Crystal  Space group  Case  Method  Remark  Result  experimental value
Ta2CN  R-3m  -  r2SCAN, for the best-conducting or the mean polarisation  above a zero of ε1 at 3.58 eV that is too damped to count  energy of the lowest plasmon for the best-conducting or the mean polarisation 19.57 eV  -
Cu2Ga2Sr  I4/mmm, #139  -  r²SCAN  -  resistivity at 300 K of a square wire 8 nm wide in r2SCAN 24.5 μΩ cm  -
Cd3In4Y  P4/mmm, #123  -  GGA-PBE  -  density 7.43 g/cm³; energy above competing phases 69 meV/atom; cohesive energy 2.10 eV/atom; states at Fermi level 0.45 per eV per atom  -
zinc-blende SZn  F-43m, #216  -  full matrix elements in PBEsol, on HSE06's bands  -  hole mobility from full matrix elements 48 cm²/(V s)  -
Cu3SSe2  Amm2, #38  -  r²SCAN  -  formation energy -0.24 eV per atom  -
F7Fe4HO  P1, #1  -  harmonic phonons (r2SCAN+U, with PBEsol+U's Born charges)  -  lowest optical phonon at Γ (negative if imaginary) by r2SCAN+U 111 cm⁻¹; highest phonon at Γ without the LO shift by r2SCAN+U 3540 cm⁻¹; lowest phonon among the waves that double the cell (negative if imaginary) by r2SCAN+U 84 cm⁻¹; most imaginary phonon (negative, or 0 if there is none) by r2SCAN+U 0 cm⁻¹; top of the phonon spectrum by r2SCAN+U 3561 cm⁻¹; mean phonon frequency by r2SCAN+U 380 cm⁻¹  -
BrO2Pa  Cmcm, #63  -  r²SCAN  -  static dielectric constant 13.7  -
Ba2BiS4Tl  P2/c, #13  -  HSE06  -  calculated band gap 2.29 eV  -
GaGeSe  P-3m1, #164  -  r2SCAN+rVV10  -  magnetic moment 0.00 μB per atom  -
Se2SnZn  R3m, #160  -  r2SCAN+rVV10  -  magnetic moment 0.00 μB per atom  -
B3BiO6  C2, #5  -  r2SCAN+rVV10  -  calculated least direct gap 4.45 eV  -
Ca7Mg5O24Te4  P2, #3  -  r²SCAN  -  static dielectric constant 20.0  -
HfTiN2  I41/amd  -  r²SCAN  -  magnetic moment 0.00 μB per atom  -
Cu2GaAlTe4  I-42m  -  the Wannier-Mott model (on r2SCAN's masses and permittivity)  -  radius of the exciton by the Wannier-Mott model 76.0 Å; binding energy of the exciton by the Wannier-Mott model 0.009 eV  -
Cd2Ge2Sr  I4/mmm, #139  -  linear response in PBEsol  -  electron-phonon coupling λ 0.93  -
AgAuF4  I4/mcm, #140  -  r2SCAN+rVV10  -  density 7.36 g/cm³; energy above competing phases -80 meV/atom; cohesive energy 3.05 eV/atom  -
NaSbSe2  Fd-3m, #227  -  HSE06  -  calculated band gap 1.50 eV  NaSbSe2 (Fm-3m): band gap 1.3 eV (298 K, approximate)
Li8O6Zr  R-3, #148  -  r²SCAN  -  volume 8.8 Å³ per atom  -
BaIr2  P6/mmm  -  r2SCAN+rVV10  -  volume 25.5 Å³ per atom  -
TlScTe2  I4/mcm  -  r²SCAN  -  electronic permittivity 9.75  -
FNa3Se  Pm-3m, #221  -  HSE06+D3  -  magnetic moment 0.00 μB per atom  -
AsCsK2  Fm-3m, #225  -  r2SCAN+rVV10  -  density 3.47 g/cm³; energy above competing phases -8 meV/atom; cohesive energy 1.90 eV/atom  -
LiTl2  I4/mmm, #139  -  r²SCAN  -  magnetic moment 0.00 μB per atom  -
Li2Al  Cmcm  -  r2SCAN, for the best-conducting or the mean polarisation  -  energy of the lowest plasmon for the best-conducting or the mean polarisation 1.42 eV  -
BMgNaO3  P2_13, #198  -  r²SCAN  -  magnetic moment 0.00 μB per atom  -
BiZr3  Pm-3n, #223  -  r²SCAN  -  volume 23.0 Å³ per atom  -
TaNbSe6  P21/m  -  GGA-PBE  -  calculated band gap 0.00 eV  -
SeSn2Te  P2_1/m, #11  gap: G0W0, wavelength: 1064, thickness: 500  r2SCAN with independent particles and G0W0's gap, at long wavelengths  -  long-wave refractive index by independent particles 5.09; long-wave birefringence by independent particles 0.313  -
Al2Pd2Sr  P4/nmm, #129  -  r²SCAN  -  volume 20.0 Å³ per atom  -
H2NaNbO4  Fdd2, #43  -  GGA-PBEsol  -  calculated least direct gap 2.94 eV  -
NbO6Re  I4mm, #107  gap: HSE06, wavelength: 589, thickness: 500  an independent-particle absorption spectrum (r2SCAN, shifted to HSE06's gap)  -  calculated height of the onset of absorption above the band gap 1.09 eV; refractive index at 589 nm 2.78; birefringence at 589 nm 0.544  -
AgCs2CuO2  C2/m, #12  -  DD-r2SCANH with spin-orbit coupling  -  excess of the least direct gap over the band gap by DD-r2SCANH 0.08 eV  -